crystal  space group  system  method  result
monoclinic C₁₇H₁₁IN₆  Cc  -  r²SCAN+rVV10  energy above the convex hull 308 meV atom⁻¹; cohesive energy Ec 5.23 eV atom⁻¹; crystallographic density Dx 1.66 g/cm3; SOC-corrected formation energy 0.116 eV atom⁻¹
ScRuSn  P4/nmm  -  DFT (r2SCAN)  Fermi-level density of states 0.61 per eV per atom
YSc7  Immm  -  DFT (r2SCAN)  Fermi-level density of states 0.90 per eV per atom
hexagonal YPd₃Ga₂  P6₃/mmc  -  DFT (r2SCAN)  worst-axis resistivity scaling figure of merit ρ0 × λ 17.5 ×10⁻¹⁶ Ω m²
Na3GdBr3Cl3  R3  -  r²SCAN+rVV10  in-plane (ab) hole effective mass 2.5 m_e; effective hole mass along the crystallographic c axis 33 m_e
triclinic Cr₂Se₃  P1̄  -  DFT (r2SCAN)  Drude plasma energy ħΩ_p 1.01 eV; RMS Fermi velocity 2.28 ×10⁵ m/s; ρλ 118 ×10⁻¹⁶ Ω m²; lowest Drude plasma frequency 0.72 eV; maximum plasma energy ħω_p 1.28 eV; resistivity scaling figure of merit ρλ for the best axis 78.5 ×10⁻¹⁶ Ω m²
tetragonal La₄Pt  I4/m  -  DFT (r2SCAN)  unscreened plasma energy of the conduction electrons 2.74 eV; smallest eigenvalue of the unscreened plasma frequency tensor 2.66 eV; ħω of the lowest plasmon 10.69 eV; Q_LSP (−ε′/ε″) at 633 nm 0.43; absorptance averaged over the solar spectrum in the opaque limit 36 %; visible transmittance T_vis at a film thickness of 10 nm 23 %
V4SnC2As  P-6m2  -  DFT (r2SCAN)  computed E_gap 0.0 eV
orthorhombic ErSnGe  Cmcm  -  DFT (r2SCAN)  number of electrons in occupied 4s states per Ge atom 1.4; germanium 4s band centre (filled states only, Fermi level at zero) -8.36 eV; number of electrons in occupied 4p states per Ge atom 2.8; germanium 4p band centre (filled states only, Fermi level at zero) -2.73 eV
orthorhombic CuGeO₃  -  -  r²SCAN+rVV10  B/G ratio 1.90; longitudinal elastic wave velocity (vl) 4.55 km s⁻¹; transverse speed of sound 2.53 km s⁻¹; average acoustic velocity 2.82 km s⁻¹; Debye temp. 370 K; minimum phonon thermal conductivity 1.0 W/m·K
triclinic K₂PS₅  P1̄  -  r²SCAN+rVV10  electron DOS mass mde 4.8 m_e; effective density of states for electrons at T = 300 K 2.7e+20 cm^-3; energy difference between the first and second conduction bands 0.50 eV; valence-band hole effective mass 1.9 m_e; hole DOS effective mass 1.9 m_e; effective density of states for holes at T = 300 K 6.4e+19 cm^-3
orthorhombic CaGa₂Se₄  Cccm  -  r²SCAN+rVV10  heat of formation -1.2 eV atom⁻¹
cubic LaPt₄In  F4̄3m  -  DFT (r2SCAN)  real part of the dielectric function at 633 nm 9.3; imaginary dielectric function ε2(633 nm) 28
EuCu(CO3)2  C2/c  151Eu Mössbauer spectrum  DFT (r2SCAN)  δ(Eu) relative to EuF₃ -6.5 mm/s
orthorhombic Hf₃Cu₄Ga₄  Immm  -  DFT (r2SCAN)  worst-axis resistivity scaling figure of merit ρ0 × λ 24.3 ×10⁻¹⁶ Ω m²
Rb3Na3CdBr8  R-3m  -  r²SCAN+rVV10  unsigned quadrupole coupling constant (QCC) of Na 0.646 MHz; highest Na NQR frequency 0.325 MHz; electric field gradient Vzz at Cd 1.20 ×10²¹ V/m²; EFG asymmetry parameter η at the Cd site 0.00
monoclinic LiCe₂Ag₃S₆  C2/m  -  DFT (r2SCAN)  nearest-neighbour bond length d(Ce–S) 2.58 angstrom; nearest-neighbour bond length d(Ag–S) 2.59 angstrom; nearest-neighbour bond length d(Li–S) 2.68 angstrom
orthorhombic CH₆Br₃CaN₃  Pnma  -  r²SCAN+rVV10  ⟨q_Bader⟩(Ca) 1.54 e; ⟨q_Bader⟩(C) 1.87 e; ⟨q_Bader⟩(N) -1.30 e; ⟨q_Bader⟩(H) 0.47 e; ⟨q_Bader⟩(Br) -0.78 e
triclinic C₁₈H₂₀CuN₆O₁₄  P1̄  -  r²SCAN+rVV10  energy separation to the next valence band of the same spin 0.37 eV; energy separation between the spin-up and spin-down valence-band maxima 0.25 eV
Zr15N16  P-1  -  DFT (r2SCAN)  Zr-4d N(EF) per eV per Zr atom 0.48; N-2p N(EF) per eV per N atom 0.10
LaCu2SnSb  P4/nmm  -  DFT (r2SCAN)  crystallographic density Dx 7.82 g/cm3
tetragonal KNiPS₄  P4₂/mnm  -  r²SCAN+rVV10  VBM-referenced center of mass of the occupied S 3p partial DOS -3.38 eV
MnFeIrGa  F-43m  -  DFT (r2SCAN)  heat of formation -0.3 eV atom⁻¹
monoclinic MnPd₄Zn  C2/m  -  DFT (r2SCAN)  worst-axis resistivity scaling figure of merit ρ0 × λ 14.1 ×10⁻¹⁶ Ω m²